Calculated properties

1. Ac4PoTe5 (P21/c): r²SCAN+rVV10 atomic volume 37.9 Å³ per atom
2. Li2Ta7Se12 (P-31m): r2SCAN (remark: the magnetic order is undecided) max. atomic moment 0.83 Bohr magnetons, net magnetization 0.04 T, abs((N_↑ − N_↓)/(N_↑ + N_↓)) at EF 57 %, lowest energy among non-FM spin configurations, referenced to FM 0.0 meV per magnetic atom
3. Rb2Os2O9 (P1): r2SCAN D_calc 5.08 g/cm3, energy relative to competing phases -11 meV per atom, atomisation energy per atom 4.62 eV/atom
4. Li8Co7IrC32O32 (P-43m), (110) surface, no spin: r2SCAN specific surface energy 0.17 J m⁻²
5. Cs2ZnSnSe4 (C2/c): r²SCAN+rVV10 net magnetic moment μ 0.00 μB/atom
6. Tl5Te3 (I4/mcm): r²SCAN+rVV10 incompressibility 32 GPa
7. Li3VO4 (Pmn21): G0W0@r²SCAN computed Eg^dir (G0W0+SOC) 7.05 eV, computed energy difference between the lowest direct and fundamental quasiparticle gaps (G₀W₀ including spin–orbit coupling) 0.06 eV
8. Cs3Sc8Hf4O8N8 (R-3m): r²SCAN+rVV10 formation enthalpy -2.67 eV/atom
9. HfTa2Co2CuInSn2 (Amm2): r2SCAN shear modulus of elasticity 53 GPa, E 143 GPa
10. Ca2CO4 (Pnma): r2SCAN formation enthalpy -2.57 eV/atom
11. Ag2CdSn3Se2S6 (R-3m), neutral vacancy on the Ag sublattice: r²SCAN+rVV10 net magnetic moment of the vacancy supercell relative to the pristine supercell 0.00 Bohr magnetons
12. Sn4V16O47Se (P1): r2SCAN D_calc 3.46 g/cm3, energy relative to competing phases 56 meV per atom, atomisation energy per atom 5.56 eV/atom
13. Zr4W3Mo3Re2 (10-11) (P-6m2): r2SCAN specific surface energy 3.06 J m⁻²
14. Hf10Ga3C6 (Pm): r2SCAN net magnetic moment μ 0.00 μB/atom
15. Cd(NH3)F2 (R3m), (10-11) surface: r2SCAN (remark: perhaps lowered by a distortion) specific surface energy 0.32 J m⁻²
16. HfNbO4 (P21): SCAN (remark: the magnetic order is undecided) max. atomic moment 0.47 Bohr magnetons, net magnetization 0.17 T, abs((N_↑ − N_↓)/(N_↑ + N_↓)) at EF 100 %, lowest energy among non-FM spin configurations, referenced to FM 0.0 meV per magnetic atom